Crystal; Space group; Case; Functional; Remark; Result
RuCrNbTa; P4mm; -; r2SCAN+rVV10; -; "density of electronic states g(E) within roughly 0.2 eV on either side of the Fermi level 0.338 states/eV per atom; mean Fermi velocity ⟨vF⟩ 4.215 10⁵ m/s"
BaLa2ZnSe5; I4/mcm; on the lattice of BaLa2ZnS5; r2SCAN; doubtful; "mean high-frequency relative permittivity 7.729; directionally averaged long-wavelength refractive index 2.780"
Mo2AlInO8; P-3m1; -0.5% biaxial strain in the (0001) plane; r2SCAN; -; computed direct band gap 3.497 eV
Pd2Cl3F5; Cm; -; r2SCAN; -; formation energy from the elements -0.99 eV atom⁻¹
PbCdAg2S2Se2; Fmm2; -; MS2; -; density of electronic states g(E) within roughly 0.2 eV on either side of the Fermi level 0.090 states/eV per atom
K2NiF4-type ZrBa2O4; -; at 9 GPa; PBEsol; -; "lowest q = 0 optical phonon frequency ν_opt (minus sign if imaginary) 97.23 cm-1; mean high-frequency relative permittivity 4.632; directionally averaged long-wavelength refractive index 2.152; optical anisotropy Δn (ne − no) 0.048"
GaCu2Ti; F-43m; -; LDA; -; "density of electronic states g(E) within roughly 0.2 eV on either side of the Fermi level 0.520 states/eV per atom; mean Fermi velocity ⟨vF⟩ 3.748 10⁵ m/s"
zinc blende Si0.5Ge0.5; -; -; HSE06; -; computed direct band gap 2.633 eV
GaZnHfMg; Pmmm; +2.25% biaxial strain in the (010) plane, other dimensions held; PBEsol; -; "density of electronic states g(E) within roughly 0.2 eV on either side of the Fermi level 0.347 states/eV per atom; mean Fermi velocity ⟨vF⟩ 6.184 10⁵ m/s; strain energy Es 11.58 meV per atom; mean in-plane stress (negative in compression) 4.543 GPa"
Ba4SSe3; R-3m; on the lattice of Pb4SSe3; r2SCAN; without LO-TO splitting; top zone-centre optical mode 267 cm-1
FeMn3Lu2; R-3m; -; SevenNet-0 (machine-learned potential); -; V/N 15.0 Å3/atom
SnNi4Lu; Cmmm; -; PET-OMat-S (machine-learned potential); -; formation energy from the elements -0.38 eV atom⁻¹